First-principles data

[rev-vdW-DF2//r2SCAN+rVV10] a-SiO2 with a surface fluorine concentration of 4.1 at./nm², etch step (*O)3SiF + CHF3(g) → (*O)2SiF2 + *OCHF2 (CHF3 breaking the Si-O back bond), at the Si that starts bonded to F at 1.56, O at 1.61, O at 1.62 and O at 1.64 Å, whose 1.64 Å bond breaks, 1.45 nm² cell (remark: not checked against measurements; one patch of a glass that a learned potential made; one site of one small amorphous model; the surface is metastable, as it has a lower form): adsorption energy before reaction (negative if bound) = -0.33 eV, reaction energy (from the separated reactants to the product) = -1.30 eV, reaction energy (from the separated reactants to the product, at the best site found) = -1.35 eV
[r2SCAN+rVV10] hydroxylated α-phase Al2O3(0001) at 15.3 bridging OH per nm², reaction O-H* + NbF5 → O-NbF4* + HF (first ligand exchange), 1.37 nm² cell (remark: not checked against measurements; includes a rearrangement of the surface; other bonds change too): adsorption energy before reaction (negative if bound) = -1.92 eV
[rev-vdW-DF2//r2SCAN+rVV10] β-Si3N4(0001) with 6.0 surface NH2 and 6.0 surface NH species per square nanometre, reaction N-SiCl3* + NH2 → N-SiCl2(NH2)* + Cl (ligand's substitution by a radical; following N-H* + SiCl4 → N-SiCl3* + HCl; the grafted Si is bonded to one NH of the surface), 1.50 nm² cell (remark: not checked against measurements; the surface has already gained unpaired spins): adsorption energy before reaction (negative if bound) = -1.19 eV
[r2SCAN+rVV10] Si(001) 2x1 (rest of the surface covered with H), reaction GeH3SiH3(g) → GeH2SiH3* + H* (dissociative adsorption) at the two atoms of one dimer (bare Si and bare Si), 2.36 nm² cell (remark: not checked against measurements): adsorption energy before reaction (negative if bound) = -0.52 eV, reaction energy (from the separated reactants to the product) = -2.70 eV
[HSE06-D3(BJ)//r2SCAN+rVV10] Ge(100)(2×1) with two H atoms per dimer (one on each Ge), etch step (*Ge)2(*GeH)GeH + N2O(g) → (*Ge)2GeH-O-*GeH + N2(g) (N2O inserting O into the Ge-Ge dimer bond), 1.28 nm² cell (remark: not checked against measurements): adsorption energy before reaction (negative if bound) = -0.16 eV, reaction energy (from the separated reactants to the separated products) = -2.88 eV, reaction energy (from the separated reactants to the adsorbed products, before desorption) = -3.00 eV, desorption energy of the gaseous product = 0.12 eV
[RPBE//r2SCAN+rVV10] GaN(0001) at θ(Cl) = 0.75 ML with respect to top-layer Ga, etch step *GaCl + HF(g) → *GaCl-F + H (on 1 N) (HF splitting its H-F bond), at a site where one Ga atom starts bonded to N at 1.94, N at 1.95, N at 1.97, Cl at 2.17 Å, 1.05 nm² cell (remark: not checked against measurements; the polar slab has an unscreened field): adsorption energy before reaction (negative if bound) = 0.24 eV, reaction energy (from the separated reactants to the product) = 1.18 eV
[ωB97M-V//r2SCAN+rVV10] bare anatase TiO2(001), etch step *TiF2 + HF(g) → *TiF2-F + H (on 1 F) (HF splitting its H-F bond; once the site has reacted with 2 HF), 1.28 nm² cell (remark: not checked against measurements; the surface is metastable, as it has a lower form): adsorption energy before reaction (negative if bound) = -0.75 eV
[rev-vdW-DF2//r2SCAN+rVV10] monoclinic ZrO2(001) hydroxylated to 7.5 bridging OH/nm², reaction O-AlMe(OiPr)* + H2O → O-Al(OH)(OiPr)* + CH4 (co-reactant's ligand exchange; following O-H* + AlMe2(OiPr) → O-AlMe(OiPr)* + CH4; the grafted Al is bonded to two O and one OH of the surface), 1.07 nm² cell (remark: not checked against measurements): adsorption energy before reaction (negative if bound) = -0.90 eV, reaction energy (from the separated reactants to the separated products) = -0.98 eV, reaction energy (from the separated reactants to the separated products, at the best site found) = -1.52 eV, reaction energy (from the separated reactants to the adsorbed products, before desorption) = -1.11 eV, desorption energy of the gaseous product = 0.13 eV
[r2SCAN+rVV10] hydroxylated monoclinic HfO2(-111), with 2.3 terminal OH and 2.3 bridging OH per nm², reaction O-H* + ZnMe2 → O-ZnMe* + CH4 (first ligand exchange), 1.31 nm² cell (remark: not checked against measurements; includes a rearrangement of the surface; the reference surface relaxed to a lower form): adsorption energy before reaction (negative if bound) = -1.38 eV
[r2SCAN+rVV10] H-terminated diamond(100)-(2×1), one H per dimer atom, etch step (*C)2(*CH)CH + HF(g) → (*C)2CHF + *CH2 (HF breaking the C-C dimer bond), 1.01 nm² cell (remark: not checked against measurements): adsorption energy before reaction (negative if bound) = -0.18 eV, reaction energy (from the separated reactants to the product) = 1.40 eV
[HSE06-D3(BJ)//r2SCAN+rVV10] 3C-SiC(001)-2×1, otherwise covered with H, reaction CH3Cl(g) → CH3* + Cl* (dissociative adsorption) at the two atoms of one dimer (bare Si and bare Si), 1.52 nm² cell (remark: not checked against measurements): adsorption energy before reaction (negative if bound) = -0.85 eV, reaction energy (from the separated reactants to the product) = -4.80 eV